Calculated properties

With HSE06, we obtain for H_i near the Al2O3/InP(001) interface with In termination (4.4 Å into the amorphous Al2O3 from interface 1, the upper cation-terminated (001) face of InP against Al2O3, bonded to 1 O at charge +1, bonded to 2 Al at charge -1) (remark: one site in one model; shallow levels aren't counted; its depth differs with its charge) a sole stable charge state within the InP band gap of 1 e.